RbPtUSe3 [Cmcm] by r2SCAN+rVV10 -> Pt 5d projected DOS at the Fermi level (states/eV per Pt atom) 0.52, U 6d projected DOS at the Fermi level (states/eV per U atom) 0.13, U 5f projected DOS at the Fermi level (states/eV per U atom) 1.29, Se 4p projected DOS at the Fermi level (states/eV per Se atom) 0.19